DFT results

Task: estimate the r²SCAN with HSE06 band edges result for a F_C center in 4H-silicon carbide in P63mc, no. 186 (on the 2b site with 4 Si neighbours at a mean 1.88 Å, in the growth that favours it most, with chemical potentials relative to the elements of -4.24 eV for F and -0.59 eV for C) (remark: an unsure finite-size correction; not checked against measurements).
Answer: formation energy E_f of the defect with charge +3 for a Fermi level at the top of the valence band 0.65 eV

Q: What does r²SCAN+rVV10 with HSE06 band edges give for a Mg_Mo center in 3R-molybdenum disulphide (in the growth that favours it most, with chemical potentials relative to the elements of -3.38 eV for Mg and -2.94 eV for Mo) (remark: not converged with the cell's size; not checked against measurements)?
A: The formation energy E_f of the defect with charge +1 for a Fermi level at the top of the valence band is 4.15 eV.

Task: estimate the r²SCAN with HSE06 band edges result for a H_O center in hafnia (HfO2) in Pca21, no. 29 (on the 4a site with 4 Hf + 3 O neighbours at a mean 2.33 Å, in the growth that favours it most, with chemical potentials relative to the elements of -0.71 eV for H and -5.56 eV for O) (remark: not checked against measurements).
Answer: formation energy E_f of the defect with charge +1 for a Fermi level at the top of the valence band -3.45 eV, formation energy E_f of the defect with charge 0 for a Fermi level at the top of the valence band 1.54 eV, formation energy E_f of the defect with charge -1 for a Fermi level at the top of the valence band 6.34 eV and defect formation energy with EF halfway between the VBM and CBM -0.40 eV

Task: estimate the r²SCAN with HSE06 band edges result for a B_Mg center in magnesium aluminate spinel (in the growth that favours it most, with chemical potentials relative to the elements of -0.15 eV for B and -1.9 eV for Mg) (remark: not checked against measurements).
Answer: formation energy E_f of the defect with charge +1 for a Fermi level at the top of the valence band -2.58 eV, formation energy E_f of the defect with charge -1 for a Fermi level at the top of the valence band 11.01 eV and defect formation energy with EF halfway between the VBM and CBM 1.01 eV

Task: estimate the r²SCAN with HSE06 band edges + a hydrogenic model with r²SCAN's band mass result for a Na_i center in hawleyite (cadmium sulphide) (in the growth that favours it most, with chemical potentials relative to the elements of -1.21 eV for Na) (remark: a lower state may be missing; not checked against measurements).
Answer: formation energy E_f of the defect with charge 0 for a Fermi level at the top of the valence band 1.11 eV

Q: What does r²SCAN with HSE06 band edges + a hydrogenic model with r²SCAN's band mass give for interstitial Mg in bixbyite In2O3 in Ia-3 (in the growth that favours it most, with chemical potentials relative to the elements of -2.87 eV for Mg) (remark: a lower state may be missing; not checked against measurements)?
A: The formation energy E_f of the defect with charge +1 for a Fermi level at the top of the valence band is -0.47 eV and the formation energy E_f of the defect with charge 0 for a Fermi level at the top of the valence band is 2.11 eV.

Q: What does r²SCAN+rVV10 with HSE06 band edges give for Ti on Zn's site in ZnTe in F-43m (in the growth that favours it most, with chemical potentials relative to the elements of -0.75 eV for Ti and -0.08 eV for Zn) (remark: the defect may not keep this charge in a larger cell; not checked against measurements)?
A: The formation energy E_f of the defect with charge -2 for a Fermi level at the top of the valence band is 6.49 eV.

Task: estimate the HSE06 result for a Fe_Ti center in anatase titanium dioxide (with the pure elements as reservoirs) (remark: not converged with the cell's size; a hybrid suits this metal reservoir poorly; not checked against measurements).
Answer: formation energy E_f of the defect with charge -2 for a Fermi level at the top of the valence band 11.26 eV

Q: What does r²SCAN with HSE06 band edges give for a Ge_P center in 3C-gallium phosphide (in the growth that favours it most, with chemical potentials relative to the elements of 0 eV for Ge and -1.05 eV for P) (remark: not checked against measurements)?
A: The formation energy E_f of the defect with charge 0 for a Fermi level at the top of the valence band is 1.18 eV, the formation energy E_f of the defect with charge -1 for a Fermi level at the top of the valence band is 1.44 eV and the defect formation energy with EF halfway between the VBM and CBM is 0.31 eV.

Q: What does r²SCAN+rVV10 with HSE06 band edges give for a Fe_i center in tetragonal tin monoxide (in the growth that favours it most, with chemical potentials relative to the elements of -0.03 eV for Fe) (remark: an unsure finite-size correction; a lower state may be missing; not checked against measurements)?
A: The formation energy E_f of the defect with charge +2 for a Fermi level at the top of the valence band is 3.00 eV, the formation energy E_f of the defect with charge +1 for a Fermi level at the top of the valence band is 2.69 eV and the defect formation energy with EF halfway between the VBM and CBM is 2.83 eV.

Task: estimate the HSE06 result for Si on O's site in monoclinic ZrO2 in P21/c (on the 4e site with 3 Zr + 1 O neighbours at a mean 2.21 Å, with the pure elements as reservoirs) (remark: not checked against measurements).
Answer: formation energy E_f of the defect with charge +4 for a Fermi level at the top of the valence band -5.87 eV, formation energy E_f of the defect with charge +2 for a Fermi level at the top of the valence band 0.99 eV, formation energy E_f of the defect with charge 0 for a Fermi level at the top of the valence band 9.69 eV, formation energy E_f of the defect with charge -2 for a Fermi level at the top of the valence band 18.95 eV, formation energy E_f of the defect with charge -3 for a Fermi level at the top of the valence band 24.11 eV and formation energy E_f of the defect with charge -4 for a Fermi level at the top of the valence band 29.29 eV

Task: estimate the r²SCAN with HSE06 band edges result for a Nb_Si center in disilicon dinitride oxide (Si2ON2) in Cmc21, no. 36 (in the growth that favours it most, with chemical potentials relative to the elements of -1.63 eV for Nb and -1.69 eV for Si) (remark: not checked against measurements).
Answer: formation energy E_f of the defect with charge +1 for a Fermi level at the top of the valence band -0.46 eV, formation energy E_f of the defect with charge 0 for a Fermi level at the top of the valence band 2.85 eV, formation energy E_f of the defect with charge -1 for a Fermi level at the top of the valence band 7.67 eV, formation energy E_f of the defect with charge -2 for a Fermi level at the top of the valence band 13.16 eV and defect formation energy with EF halfway between the VBM and CBM 2.85 eV

Q: What does r²SCAN with HSE06 band edges give for a Ru_i center in ferroelectric lithium niobate (in the growth that favours it most, with chemical potentials relative to the elements of 0 eV for Ru) (remark: a lower state may be missing; an unsure finite-size correction; not checked against measurements)?
A: The formation energy E_f of the defect with charge +6 for a Fermi level at the top of the valence band is -12.77 eV.

Q: What does r²SCAN with HSE06 band edges give for W on Ge's site in GeSi3 in P-4m2 (an ordered alloy, in the growth that favours it most, with chemical potentials relative to the elements of -0.93 eV for W and 0 eV for Ge) (remark: the defect may not keep this charge in a larger cell; not checked against measurements)?
A: The formation energy E_f of the defect with charge -2 for a Fermi level at the top of the valence band is 6.60 eV.

Q: What does r²SCAN+rVV10 with HSE06 band edges + a polaron self-interaction correction give for Sn on Te's site in zinc-blende CdTe in F-43m (in the growth that favours it most, with chemical potentials relative to the elements of 0 eV for Sn and -1.03 eV for Te) (remark: not checked against measurements)?
A: The formation energy E_f of the defect with charge -1 for a Fermi level at the top of the valence band is 2.87 eV.

Task: estimate the r²SCAN with HSE06 band edges + a hydrogenic model with r²SCAN's band mass result for a Si_i center in orthorhombic tantalum(V) nitride (with chemical potentials relative to the elements of -1.62 eV for Si) (remark: a lower state may be missing; not checked against measurements).
Answer: formation energy E_f of the defect with charge +1 for a Fermi level at the top of the valence band 2.09 eV and formation energy E_f of the defect with charge 0 for a Fermi level at the top of the valence band 4.36 eV

Task: estimate the r²SCAN+rVV10 with HSE06 band edges result for a Fe_i center in hexagonal boron nitride (in the growth that favours it most, with chemical potentials relative to the elements of 0 eV for Fe) (remark: a lower state may be missing; an unsure finite-size correction; not checked against measurements).
Answer: formation energy E_f of the defect with charge +2 for a Fermi level at the top of the valence band 0.10 eV

Task: estimate the r²SCAN with HSE06 band edges result for a Nb_La center in hexagonal lanthana in P-3m1, no. 164 (in the growth that favours it most, with chemical potentials relative to the elements of 0 eV for Nb and -2.14 eV for La) (remark: not checked against measurements).
Answer: formation energy E_f of the defect with charge +2 for a Fermi level at the top of the valence band -5.62 eV, formation energy E_f of the defect with charge +1 for a Fermi level at the top of the valence band -1.85 eV, formation energy E_f of the defect with charge 0 for a Fermi level at the top of the valence band 2.43 eV, formation energy E_f of the defect with charge -1 for a Fermi level at the top of the valence band 6.74 eV, formation energy E_f of the defect with charge -2 for a Fermi level at the top of the valence band 11.58 eV and defect formation energy with EF halfway between the VBM and CBM -0.34 eV

Q: What does r²SCAN with HSE06 band edges give for an As_i center in zinc-blende ZnSe in F-43m, no. 216 (in the growth that favours it most, with chemical potentials relative to the elements of 0 eV for As) (remark: a lower state may be missing; not checked against measurements)?
A: The formation energy E_f of the defect with charge +2 for a Fermi level at the top of the valence band is 1.97 eV, the formation energy E_f of the defect with charge +1 for a Fermi level at the top of the valence band is 2.31 eV, the formation energy E_f of the defect with charge 0 for a Fermi level at the top of the valence band is 3.75 eV, the formation energy E_f of the defect with charge -1 for a Fermi level at the top of the valence band is 5.38 eV and the defect formation energy with EF halfway between the VBM and CBM is 3.52 eV.

Q: What does r²SCAN with HSE06 band edges give for a Pt_i center in diamond cubic silicon in Fd-3m, no. 227 (in the growth that favours it most, with chemical potentials relative to the elements of -1.38 eV for Pt) (remark: a lower state may be missing; the defect may not keep this charge in a larger cell; not checked against measurements)?
A: The formation energy E_f of the defect with charge +2 for a Fermi level at the top of the valence band is 2.66 eV, the formation energy E_f of the defect with charge +1 for a Fermi level at the top of the valence band is 2.56 eV and the formation energy E_f of the defect with charge -1 for a Fermi level at the top of the valence band is 4.05 eV.

Task: estimate the r²SCAN with HSE06 band edges result for Er on Ge's site in diamond-cubic Ge in Fd-3m (with chemical potentials relative to the elements of 0 eV for Er and 0 eV for Ge) (remark: an unsure finite-size correction; not converged with the cell's size; the guest's 4f shell is frozen; not checked against measurements).
Answer: formation energy E_f of the defect with charge +1 for a Fermi level at the top of the valence band 1.56 eV

Q: What does r²SCAN with HSE06 band edges give for a Be_Al center in ordered Ga0.125Al0.875N in Cm, no. 8 (an ordered alloy, on the 4b site with 4 N neighbours at a mean 1.89 Å, in the growth that favours it most, with chemical potentials relative to the elements of -1.33 eV for Be and -2.23 eV for Al) (remark: not checked against measurements)?
A: The formation energy E_f of the defect with charge -1 for a Fermi level at the top of the valence band is 3.61 eV and the defect formation energy with EF halfway between the VBM and CBM is 1.00 eV.

Task: estimate the r²SCAN with HSE06 band edges result for an Ar_i center in zirconium silicate (ZrSiO4) in I41/amd, no. 141 (in the growth that favours it most, with chemical potentials relative to the elements of 0 eV for Ar) (remark: a lower state may be missing; the guest may have taken a host atom's site; not checked against measurements).
Answer: formation energy E_f of the defect with charge +2 for a Fermi level at the top of the valence band 4.27 eV

Task: estimate the r²SCAN with HSE06 band edges result for a Fe_Al center in α-aluminum oxide (in the growth that favours it most, with chemical potentials relative to the elements of -0.74 eV for Fe and -4.77 eV for Al) (remark: an unsure finite-size correction; not checked against measurements).
Answer: formation energy E_f of the defect with charge -3 for a Fermi level at the top of the valence band 21.17 eV